DFT results

We ran r²SCAN+rVV10 on ZnGa(HPO$_{4}$)(PO$_{4}$)·2H$_{2}$O (P2$_{1}$) (ISPIN = 1) and found that its average volume per atom is 9.7 Å3/atom.
When SrMg2N2 (P-3m1) is calculated with HSE06, the average volume per atom is 14.2 Å3/atom.